Crystal & Symmetry & System & Theory & Calculated direct gap E_g,dir [eV] & measured \\
\hline
PbCdS2 & Pmn21 & 1 GPa & HSE06 & 1.345 & - \\
MgCN2 & R-3m & +2% uniaxial strain along [0001] & PBEsol & 4.546 & - \\
wurtzite AlN & P63mc & -0.5% uniaxial strain along [0001] & SCAN+rVV10 & 4.927 & unstrained AlN (2H, P63mc): band gap 6.2 eV (300 K) \\
Pb3ZnS4 & Amm2 & - & HSE06 & 1.492 & - \\